Calculated properties

| compound | system | theory | remark | ¹⁷O HFC principal value Aii (lowest in magnitude) [MHz] | ¹⁷O HFC principal value Aii (second largest in magnitude) [MHz] | largest-magnitude principal value of the ¹⁷O hyperfine tensor [MHz] | core spin-polarisation contribution to A_iso(¹⁷O) [MHz] |
|---|---|---|---|---|---|---|---|
| monoclinic zirconium dioxide | yttrium-for-zirconium substitution (Y_Zr), charge 0, spin 1/2, about C1 symmetry, nucleus: O with 3 Zr at 2.05 to 2.17 Å, 2.77 Å from the atom with the most spin | HSE06 | a lower, rearranged state exists | 0.07 | -0.31 | -29.5 | 8.26 |